Computed values

At the PBE0-D3(BJ)//ωB97X-D3(BJ) level, gaseous SiHF2 (name: difluorosilyl radical) (remark: this method's mean absolute error is over its lab check's limit) shows an EA_ad of 1.61 eV.
At the transition-state theory on rev-vdW-DF2//r2SCAN+rVV10 level, the reaction [C4H7O]* + Ru(dmbd)(CO)3 → [C4H7O]Ru(dmbd)(CO)2* + CO (Ru(dmbd)(CO)3 = tricarbonyl(2,3-dimethylbutadiene)ruthenium) at a full inhibitor layer of butanal (bound by butanal → C4H7O* + ½ H2; 3.8 per nm²), less one molecule per cell, on bare Ru(0001) (1.57 nm² cell, gas at 10 Pa) (remark: not checked against measurements; a spectator ligand has slipped on or left its metal; with estimated vibrations) shows a log₁₀ of the net reaction rate per surface site (s⁻¹) at 150 °C, side reactions ignored of -5.3, a log₁₀ of the net reaction rate per surface site (s⁻¹) at 250 °C, side reactions ignored of -4.8 and a log₁₀ of the net reaction rate per surface site (s⁻¹) at 350 °C, side reactions ignored of -4.5.
At the optB88-vdW//rev-vdW-DF2 level, the step HF* + O* → OH* + F* on the (111) facet of Rh (remark: not checked against measurements) shows an energy change of the surface reaction, each species adsorbed on its own of 0.05 eV.
At the HSE06 ΔSCF on r2SCAN+rVV10 geometries level, a C atom (in C3H6O; bonded to 3 H and C; 0.2 Å above the adsorbate-free surface's top heavy atom) of reacted acetone (inserted into a surface Si-O bond) on dried amorphous SiO2, with strained, exposed Si and 1.4 free OH per nm² (coverage 0.69 per nm²) (remark: its lab check passed, but had no case like this; one small patch, and a learned potential made the glass; the surface is metastable, as it has a lower form; other products may be lower) shows a C 1s core ionization energy (relative to the vacuum level of the surface with no adsorbate, calibrated using one experimental peak) of 290.57 eV.
At the PBE0-D3(BJ)//ωB97X-D3(BJ) level, the reactant complex of the gas-phase oxidative addition Rh(EtCp)(CO) + NH3 → RhH(EtCp)(NH2)(CO) (in the singlet electronic state) (remark: not checked against measurements) shows an enthalpy minus the summed enthalpies of the isolated reactants, all at 298 K of -124.9 kJ mol⁻¹.
At the r2SCAN on r2SCAN+rVV10 geometries level, a surface N atom (bonded to 2 H and Si, and to Zr of the adsorbate; 0.2 Å above the adsorbate-free surface's top heavy atom) beside the adsorbed product of the step N-H* + Zr(NMe2)4 → N-Zr(NMe2)3* + HNMe2 on β-Si3N4(0001) with 6.0 NH2 and 6.0 NH per nm² (coverage 0.67 per nm²) (remark: the product may have lower forms) shows a N Bader charge (ground state) of -1.62 e and a Bader atomic charge q(N) in the core-hole final state, hole charge counted of -1.44 e.
According to GGA-PBEsol, Cu at a Σ = 19 (116)[1$\bar{1}$0] symmetric tilt GB in body-centred cubic Mo (one segregated atom for every 0.61 nm² of boundary) (remark: the same calculation in r2SCAN missed its lab check) has a segregation energy at the most stable site, relative to a substitutional site in bulk Mo (negative = favorable segregation) of -1.33 eV.
According to ωB97M-V//ωB97X-D3(BJ), gaseous InMe2(C2H4) (name: (ethylene)dimethylindium) (remark: not checked against measurements) has an EA_ad of 0.89 eV.
At the LAK on r2SCAN geometries level, an In atom (neighbours O at 2.02, 2.05, 2.07 and 2.08 Å; H at 2.25 Å; nearest metal Zn at 2.88 Å; 2.25 Å from the defect) at interstitial H (charge 0; as H on metal; nearest metals In at 2.2 Å, Ga at 2.7 Å, Ga at 2.9 Å, Zn at 3.0 Å and Zn at 3.0 Å) in amorphous In-Ga-Zn-O (In:Ga:Zn = 1:3:2) (remark: a learned potential made the glass; this form is never the stable one in HSE06) shows a N$_s$↑ − N$_s$↓ in the atom's PAW sphere of -0.013 electrons, a p component of the local spin magnetization in the PAW sphere of -0.010 electrons and a d-orbital spin population in the atom's PAW sphere of 0.014 electrons.
At the CCSD(T)//ωB97X-D3(BJ) level, LuCl$_2$⁺ formation from gas-phase LuCl$_3$ (e⁻ + LuCl$_3$ → LuCl$_2$⁺ + Cl + 2e⁻) (remark: not checked against measurements) shows a thermochemical threshold at 0 K of 12.12 eV.
According to r2SCAN+rVV10, wurtzite Al0.75Sc0.25N with Ge on 6.25% of the cation sites and compensating vacancies on 2.08% of the cation sites (stress-free, one quasi-random Al32Sc12Ge3N48 cell, single domain) (remark: this method missed its lab check) has a piezoelectric strain constant d$_{33}$ of 13.4 pm/V, a piezoelectric strain constant d$_{31}$ of -4.6 pm/V, a piezoelectric strain constant d$_{15}$ of -2.9 pm/V and an effective piezoelectric coefficient d33,f of a clamped film along c of 8.92 pm/V.
At the r²SCAN level, O-deficient, Mg-doped monoclinic ZrO$_2$ (P21/c), 3.12% of cation sites holding Mg and 1.56% of O sites empty for charge neutrality (film constrained in plane to the (001) net of the polar phase, biaxially strained by 0%, own lowest-energy orientation, alloy modeled by one Zr$_{31}$MgO$_{63}$ SQS) (remark: not checked against measurements) shows an average clamped static dielectric constant of 19.7, a static ε^S$_{33}$ in the film frame, long axis along the normal and twofold axis in the plane of 16.7, a tr(ε$_∞$)/3 of 4.80, a smallest principal component of the clamped static dielectric tensor of 16.4, an intermediate principal static κ at fixed strain of 21.2 and a highest principal static k value at fixed strain of 21.5.
At the r²SCAN level, the Σ = 3 (11$\bar{1}$)/($\bar{1}$$\bar{1}$5) asymmetrical tilt boundary about [1$\bar{1}$0] in silicon with the diamond cubic structure (remark: a lower structure may exist) shows a shortest Si–Si interatomic distance of 2.30 Å.
At the rev-vdW-DF2 level, the reaction Ir(cod)Cp(g) + 5/4 CH3CH(CH3)OH(g) → Ir(s) + 13/8 cod(g) + 5/4 CH3C(CH2)OH(g) (cod: 1,5-cyclooctadiene) (remark: this method missed its lab check, putting depositions too far uphill) shows an electronic energy of reaction of 0.48 eV, a free energy change of the reaction at 200 °C, 1 bar of each gas of -0.15 eV, a free energy change of the reaction at 300 °C, 1 bar of each gas of -0.28 eV and a free energy change of the reaction at 400 °C, 1 bar of each gas of -0.41 eV.
According to harmonic transition-state theory on RPBE//rev-vdW-DF2, loss of one O atom from adsorbed CO$_2$ to the surface, forming CO* and O*, on Si-terminated TaSi$_2$(10$\bar{1}$2) has a log10 of the reactive uptake coefficient per gas-surface collision at T = 300 °C of -7.1.
According to GGA-PBEsol, a random distribution of C on the N sublattice of NTa (P$\bar{6}$m2) (5.9 defects per 100 lattice sites, i.e. 12% of the N sublattice) has a shortest C–C distance of 2.87 Å, a minimum interatomic distance r$_{min}$ for C-N pairs of 2.86 Å, a minimum interatomic distance r$_{min}$ for C-Ta pairs of 2.20 Å, a shortest N–N distance of 2.85 Å, a minimum interatomic distance r$_{min}$ for N-Ta pairs of 2.19 Å and a shortest Ta–Ta distance of 2.84 Å.
According to PBE0-D3(BJ)//ωB97X-D3(BJ), the gas-phase dissociative electron attachment e⁻ + Ru(allyl)Cl(CO)2 → RuCl(CO)2 + allyl⁻ (remark: not checked against measurements) has a thermochemical threshold at 0 K of 1.74 eV.
At the r2SCAN-D4//ωB97X-D3(BJ) level, the gas-phase dissociative electron attachment e⁻ + GeMe3(OPh) → GeMe3 + OPh⁻ (remark: not checked against measurements) shows a thermochemical threshold at 0 K of 0.98 eV.
According to HSE, the B$_{C}$-F$_{C}$ complex in 4H-CSi (P6$_3$mc) (4H polytype, charge +1, spin 1/2, on the quasi-cubic site of C and the quasi-cubic site of C, about C1 symmetry, nucleus: B with 4 Si at 1.87 to 1.96 Å, part of the defect, 4.9 Å from the atom with the most spin) (remark: this charge is never the stable one; in a test radical the isotropic part was over 25% off the all-electron value) has a principal ¹¹B hyperfine coupling constant of smallest magnitude of 1.49 MHz, a principal ¹¹B hyperfine coupling constant with the second-largest absolute value of -2.47 MHz, a principal ¹¹B hyperfine coupling constant with the largest absolute value of -2.74 MHz and a core-polarization correction to the ¹¹B Fermi-contact hyperfine coupling of -1.17 MHz.
At the r2SCAN-D4//ωB97X-D3(BJ) level, gaseous Ru(NMe2)⁻ (triplet, anion of: (dimethylamido)ruthenium) (remark: the singlet is spin-contaminated, so the true gap is probably about twice this) shows a singlet energy relative to the triplet (without ZPE) of 0.33 eV.
At the ωB97M-V//ωB97X-D3(BJ) level, the gas-phase dissociative ionization e⁻ + HfI(NMe2)3 → Hf(NMe2)3 + I⁺ + 2 e⁻ (remark: not checked against measurements; includes a large, rough spin-orbit shift) shows a thermochemical threshold at 0 K of 14.58 eV.
At the optB88-vdW//rev-vdW-DF2 level, CH$_3$CH(CH$_3$)NCHCNC(CH$_2$)CH$_3$ on Ni-terminated delta-Ni$_2$Si(100) (axes b < a < c) (remark: the same calculation in rev-vdW-DF2 missed its lab check) shows a ΔE$_f$ (vs. CH$_4$(g), NH$_3$(g), H$_2$(g)) of 6.91 eV.
At the ωB97X-D3(BJ) level, gaseous GeCl(OH)2 (name: chlorodihydroxogermanium) shows a germanium–chlorine distance of 2.177 Å, a Ge(center)–O(ligand) distance of 1.767 Å, a Cl–Ge–O interatomic angle of 110 degrees and an O–Ge–O interatomic angle of 102 degrees.
According to r2SCAN+rVV10//rev-vdW-DF2, the reaction Ti(cyclo[CCHCHCHCH])* → Ti* + cyclo[CCHCHCHCH]* on Al-terminated γ-TiAl(110) (remark: the same calculation in rev-vdW-DF2 missed its lab check; the energy of spin polarization is rev-vdW-DF2's; the slab's lower magnetic state isn't used) has an E$_{TS}$ − E$_{IS}$, with the adsorbed reactant as initial state of 2.40 eV.
At the DD-r2SCAN level, K$_{Ga}$ in GaN (M$_{tot}$ = 2 μ_B at q = 0, M$_{tot}$ = 1 μ_B at q = -1) (remark: the spin is unsure; such barriers missed their lab check, and real ones can be far lower) shows a ΔE$_b$ for e⁻ capture (Marcus), initial charge state 0 of 0.89 eV and a Marcus hole-capture barrier, q = -1 of 0.24 eV.
At the ωB97X-D3(BJ) level, gaseous Ge(SMe)4 (name: tetrakis(methanethiolato)germane) shows a Ge(center)–S(ligand) distance of 2.195 Å, a smallest angle between two Ge–S bonds at the same Ge atom of 104 degrees and a maximum S–Ge–S valence angle of 112 degrees.
According to HSE, P on O's site in monoclinic HfO2 (P21/c) (on the O site with 3 Hf neighbours at a mean 2.08 Å, net spin 1 μB at charge +2 and 0 μB at charge +1, in a metastable form at charge +1) (remark: it has rearranged away from the named sites; one charge is never the lowest (negative U); the host also self-traps holes; such values missed their lab check) has a full width at half maximum of the emission band at 0 K for hole capture at charge +1 of 0.50 eV.
At the HSE06-D3(BJ)//r2SCAN+rVV10 level, the reaction Zr* + 4 F* + Ga(NMe2)3(g) → Zr vacancy + ZrF3(NMe2)(g) + GaF(NMe2)2(g) at a top Zr atom (originally bonded to 6 F) on (100) surface of β-ZrF$_4$ (1.54 nm² supercell) (remark: r2SCAN+rVV10 missed its lab check on which materials etch) shows an overall reaction energy, normalized per atom removed of 3.48 eV.
At the rev-vdW-DF2 level, SiCl3OH adsorbed on Si-terminated tetragonal WSi2(112) (remark: this method missed its lab check on binding energies) shows a ΔG of adsorption at 200 °C and a pressure of 10 Pa, harmonic adsorbate model of 0.74 eV, a ΔG of adsorption at 300 °C and a pressure of 10 Pa, harmonic adsorbate model of 1.00 eV and a ΔG of adsorption at 400 °C and a pressure of 10 Pa, harmonic adsorbate model of 1.25 eV.
According to ωB97X-D3(BJ), gaseous SbH3⁻ (doublet, anion of: antimony trihydride) (remark: the ion is at best metastable) has a zero-point energy E$_{ZP}$ of 0.387 eV.
At the scalar-relativistic ωB97M-V level, the iodine–tantalum neutral-atom pair in isolation (CM-frame energies, classical scattering off the repulsive wall of the lowest electronic state found) (remark: not checked against measurements) shows a diffusion cross section at 100 eV of 5.89 Å², a diffusion cross section at 300 eV of 3.74 Å², a diffusion cross section at 1000 eV of 2.11 Å² and a diffusion cross section at 3000 eV of 1.19 Å².
According to ωB97M-V//r2SCAN+rVV10, the reaction Co* + 2 Cl* + 2 HBr(g) → Co vacancy + CoBr2(g) + 2 HCl(g) at a top Co atom (originally bonded to 5 Cl) on CoCl$_2$ (10$\bar{1}$4) surface (1.49 nm² supercell) (remark: r2SCAN+rVV10 missed its lab check on which materials etch) has an overall reaction energy, normalized per atom removed of 2.85 eV.